crystal; space group; method; result
TlIn3H4S4; P1; rVV10; "density 4.122 g/cm³; mean distance to the nearest neighbour 1.957 Å; lattice constant a 3.971 Å; lattice constant b 6.878 Å; lattice constant c 10.72 Å; mean distance from In to its 4 nearest neighbours 2.634 Å"
Pt4Rh6LiAu; I4/mmm; PBEsol+DMFT; "largest lasting moment of a d shell in the paramagnet 0.191 μB; largest instantaneous moment of a d shell 1.301 μB; mass enhancement of the quasiparticles 1.181"